chlorine trifluoride (No. 36) by GW (G₀W₀@PBE) → theoretical minimum direct band gap 6.325 eV
CdSnO$_2$ (No. 11), at 4 GPa by PBE0@PBE → theoretical minimum direct band gap 2.074 eV
gamma-copper(I) bromide (No. 216) by DFT-LDA → theoretical minimum direct band gap 0.196 eV [observed: band gap 3.08 eV]
wurtzite magnesium sulfide by HSE06 hybrid DFT → theoretical minimum direct band gap 4.451 eV
SnSi$_4$C$_5$ (No. 156) by B3LYP → theoretical minimum direct band gap 3.821 eV
WMo$_3$S$_8$ (No. 187), +1.5% uniaxial strain along [11-20] by PBE+D3(BJ) → theoretical minimum direct band gap 1.517 eV
BiSbTe$_3$, two-dimensional crystal, +3% biaxial strain in its plane by DFT (PBEsol) → theoretical minimum direct band gap 0.910 eV
HfZrS$_4$ (No. 164), +1.6% biaxial strain in the (0001) plane by HSEsol → theoretical minimum direct band gap 2.130 eV